Calculated properties

r²SCAN run on Ga2AlInO6 (space group R3) (remark: doubtful: it includes the strain energy of another functional's geometry) finished: GaAlO3–GaInO3 mixing energy (R3c endmembers as reference) = 22.45 meV/atom
PBE run on ordered Si0.5Ge0.5 (space group P63/mmc), neutral Ge-site vacancy, 32-atom cell finished: calculated energy of the lowest unoccupied state relative to the highest occupied state = 0.000 eV
PBEsol run on Zr3SiO8 (space group P-43m), neutral Zr-site vacancy, 48-atom cell, from the pure elements finished: ΔEf = 16.4 eV
HSE06@PBE run on GaP (gallium monophosphide), (110)-oriented surface, 5.8 Å film finished: E_vac − E_VBM = 5.8 eV [experiment: ionisation energy 5.98 eV (single crystal, (110) face, 1x1 surface)]
PBEsol run on WSeTe, two-dimensional crystal (remark: doubtful) finished: E_vac − E_VBM = 5.3 eV
PBE run on YNiAl (space group P-62m), (10-10) surface, 12.1 Å film finished: DOS near EF (about ±0.2 eV) = 0.848 states/eV per atom
PBE run on (001) rutile germanium(IV) oxide surface (space group P42/mnm), 7.3 Å film finished: average nearest-neighbor distance = 1.851 Å, film thickness measured between the outermost atomic centers = 6.189 Å, shortest interatomic distance = 1.807 Å
PBEsol run on (10-11) CaCd2Sb2 surface (space group P-3m1), 10.6 Å film finished: E_vac − E_VBM = 4.4 eV
HSE06@PBE run on (100) InGaTe5 surface (space group I-4), 7.9 Å film finished: CBM depth below vacuum = 3.8 eV
PBEsol run on In4AlP4As (space group R3m) (remark: without LO-TO splitting) finished: top zone-centre optical mode = 427 cm^-1
PBE0@PBE run on SiO2 (space group I41/amd), (100) surface, 5.3 Å film finished: calculated band gap = 6.6 eV [experiment: bulk SiO2 (phase not stated): band gap 9.0 eV (indirect)]
r²SCAN run on GaAl5 (space group C2/m) (remark: doubtful: it includes the strain energy of another functional's geometry) finished: formation energy = 0.0 eV atom⁻¹
PBE run on ordered ZnS0.5Se0.5 (space group R3m) finished: formation energy = -0.7 eV atom⁻¹
r²SCAN run on NaYS2 (sodium yttrium sulfide) (space group R-3m), (11-20)-oriented surface, 9.8 Å film finished: E_surf = 1.0 J/m^2
SevenNet-l3i5 (machine-learned potential) run on wurtzite MgO (space group P63mc), (10-10) surface, 8.6 Å film finished: E_surf = 1.2 J/m^2 [experiment: MgO (Fm-3m): mean surface energy 1.04 J/m² (total surface energy, extrapolated to 0 K, heat of solution)]
RPBE run on normal spinel magnesium orthostannate (space group Fd-3m) (remark: doubtful: it includes the strain energy of another functional's geometry) finished: formation energy = -2.1 eV atom⁻¹